Calculated properties

| Formula | Case | Theory | Remark | Adsorption energy difference from the bare surface (positive if weaker) [eV] |
|---|---|---|---|---|
| MoCl4 on Si-terminated tetragonal MoSi2(112) in the presence of preadsorbed hydrogen (7.3 × 10¹⁴ atoms/cm²) | supercell area of 1.24 nm² | rev-vdW-DF2 | this method missed its lab check on clean surfaces; it may split as it lands | 0.58 |
| WBr5 on Si-terminated tetragonal WSi2(112) in the presence of preadsorbed bromine (5.6 × 10¹⁴ atoms/cm²) | supercell area of 1.24 nm² | RPBE//rev-vdW-DF2 | the same calculation in rev-vdW-DF2 missed its lab check on clean surfaces; the surface itself rearranges; the layer rearranges into a higher form than its reference, and a lower one may exist; the layer has a lower arrangement that the search missed; it binds differently on the clean surface | 3.00 |
| Al(CH3CH(CH2)CH3)3 adsorbed on Al/Ni-terminated NiAl(110) precovered with 3.0 (EtCp) per nm² | supercell area of 1.64 nm² | rev-vdW-DF2 | this method missed its lab check on clean surfaces; an adsorbed state may be short-lived; it binds differently on the clean surface | 0.38 |
| RhCp(CO)2 adsorbed on Rh(111) precovered with 7.6 CO per nm² | supercell area of 1.57 nm² | r2SCAN+rVV10//rev-vdW-DF2 | the same calculation in rev-vdW-DF2 missed its lab check on clean surfaces; it may split as it lands; the slab's lower magnetic state isn't used | 0.23 |
| SiHCl3 on Co/Si-terminated CoSi(100) in the presence of preadsorbed PF3 (4.3 × 10¹⁴ cm⁻²) | supercell area of 1.17 nm² | r2SCAN+rVV10//rev-vdW-DF2 | the same calculation in rev-vdW-DF2 missed its lab check on clean surfaces; an adsorbed state may be short-lived; a pose with a barely broken bond is lower; it may split as it lands; the slab's lower magnetic state isn't used; it binds differently on the clean surface | 0.50 |
| Ni(CH2CHCH2)Cp adsorbed on Ni/Si-terminated NiSi(111) precovered with 4.3 I per nm² | 1.16 nm² cell | r2SCAN+rVV10//rev-vdW-DF2 | the same calculation in rev-vdW-DF2 missed its lab check on clean surfaces; it binds differently on the clean surface | 1.16 |
| AlH(CH3)2 adsorbed on the Cl-precovered Al-terminated θ-CuAl2(001) surface (9.6 Cl atoms/nm²) | supercell area of 1.46 nm² | r2SCAN+rVV10//rev-vdW-DF2 | the same calculation in rev-vdW-DF2 missed its lab check on clean surfaces; the surface itself rearranges; the layer rearranges into a higher form than its reference, and a lower one may exist; the layer has a lower arrangement that the search missed; may include a further rebuilding of the surface; it binds differently on the clean surface | 0.35 |
| SiHCl3 adsorbed on Si-terminated MnP-type RhSi(011) (axes b < a < c) precovered with 3.8 PF3 per nm² | 1.58 nm² cell | r2SCAN+rVV10//rev-vdW-DF2 | the same calculation in rev-vdW-DF2 missed its lab check on clean surfaces; it binds differently on the clean surface | 0.09 |
| SiH3SiH2SiH2 adsorbate on Si-terminated Mo3Si(110) bearing 14.8 F atoms nm⁻² | supercell area of 1.35 nm² | rev-vdW-DF2 | this method missed its lab check on clean surfaces; the surface itself rearranges; the layer rearranges into a lower form than its reference; an adsorbate has partly split; the layer has a lower arrangement that the search missed; may include a further rebuilding of the surface | 1.60 |
| CHOH on CO/Mo(110) at a precoverage of 10.7 CO/nm² | supercell area of 1.12 nm² | optB88-vdW//rev-vdW-DF2 | the same calculation in rev-vdW-DF2 missed its lab check on clean surfaces; an adsorbed state may be short-lived | 0.86 |
| H2 adsorbed on Si-terminated PtSi(011) (axes b < a < c) carrying 12.7 preadsorbed Pt per nm² | supercell area of 1.58 nm² | RPBE//rev-vdW-DF2 | the same calculation in rev-vdW-DF2 missed its lab check on clean surfaces; the surface itself rearranges; the layer rearranges into a lower form than its reference; it may split as it lands; an adsorbed state may be short-lived; the layer is metastable; it binds differently on the clean surface | 0.09 |
| COOH on Ru(0001) + 1.3 chd/nm² precoverage | 1.59 nm² cell, chd: 1,3-cyclohexadiene | optB88-vdW//rev-vdW-DF2 | the same calculation in rev-vdW-DF2 missed its lab check on clean surfaces; the search may have missed a lower arrangement of the layer; the clean surface's cell may differ in width | -0.07 |